DFT results

GeAsSe (001) (Pnna) with a RbI (100) (Fm-3m) overlayer by r2SCAN+rVV10 -> work of interfacial separation 0.231 J/m2, minimum atom–atom distance between film and substrate 3.77 angstrom, potential step due to the interface dipole -0.127 eV
WO<sub>3</sub> (001) (P4/nmm) on top of Sr<sub>2</sub>TiO<sub>4</sub> (001) (I4/mmm) by r2SCAN+rVV10 with HSE06 band edges -> VBO (WO<sub>3</sub> − Sr<sub>2</sub>TiO<sub>4</sub>) -2.23 eV, CBO (WO<sub>3</sub> − Sr<sub>2</sub>TiO<sub>4</sub>) -4.10 eV
Hf<sub>3</sub>AlN (010) (Cmcm)/Si<sub>3</sub>N<sub>4</sub> (10-10) (P31c) by r2SCAN+rVV10 with HSE06 band edges (remark: this method failed a lab check: a barrier's change between two metals on one substrate) -> E<sub>c</sub> − E<sub>F</sub> at the interface 3.80 eV, E<sub>F</sub> − E<sub>v</sub> at the interface 2.34 eV
IrOs in contact with amorphous HfSiO<sub>4</sub> by r2SCAN (remark: a learned potential made the glass; this method failed a lab check: effective work function on HfO₂) -> effective work function (EWF) 5.05 eV
A-type sesquioxide-type La<sub>2</sub>O<sub>3</sub> (0001) with a Hf (0001) overlayer by r2SCAN+rVV10 -> vertical distance across the interface 1.23 angstrom
MnPt (001) (P4/mmm) with a Ni<sub>3</sub>S<sub>2</sub> (10-11) (R32) overlayer by r2SCAN+rVV10 -> work of interfacial separation 2.63 J/m2, minimum atom–atom distance between film and substrate 2.32 angstrom, work function of Ni<sub>3</sub>S<sub>2</sub> minus that of MnPt 0.204 eV
epsilon-NbN (P63/mmc), partner: Zn(0001) by r2SCAN+rVV10 -> adhesion energy per unit area on Zn(0001) calculated with r2SCAN+rVV10 2.30 J/m2, r2SCAN+rVV10 wetting ratio with Zn(0001) 1.94, γ<sub>int</sub> with Zn(0001) (r²SCAN+rVV10) 1.17 J/m2
cubic Au(110) deposited on cubic Cs2PtCl6(110) by r2SCAN+rVV10 -> minimum atom–atom distance between film and substrate 2.49 angstrom, potential step due to the interface dipole -0.200 eV
InN (11-20) (P6<sub>3</sub>mc) on top of InGaAs<sub>2</sub> (001) (P-4m2) [zincblende (100)] by r2SCAN+rVV10 with HSE06 band edges -> VBO (InN − InGaAs<sub>2</sub>) -0.823 eV, CBO (InN − InGaAs<sub>2</sub>) -0.697 eV
MgZnIn2N2S2 (Pca21), (010) surface by r2SCAN -> surface energy per unit area 0.53 J/m2
Hf3Ta5C4 (Pmc21) by r2SCAN -> enthalpy of formation -0.67 eV/atom
Cd<sub>3</sub>Sr<sub>5</sub>Sb<sub>3</sub>F<sub>7</sub> (P4/nmm, no. 129) by an estimate of the branch point (r2SCAN+rVV10) -> E<sub>BP</sub> − E<sub>VBM</sub> -0.84 eV